Computed values

We ran EOM-CCSD on barium oxide (BaO) in P6_3/mmc, no. 194 and found that its EOM-CCSD average energy of the F-centre absorption band is 2.53 eV, its F-centre transition energy (lowest band component, EOM-CCSD) is 2.21 eV and its F-center band splitting (EOM-CCSD) is 0.98 eV.

When Mg4Al6O13 in I-43m is calculated with EOM-CCSD, the EOM-CCSD average energy of the F-centre absorption band is 5.69 eV, the F-centre transition energy (lowest band component, EOM-CCSD) is 5.17 eV and the F-center band splitting (EOM-CCSD) is 0.89 eV.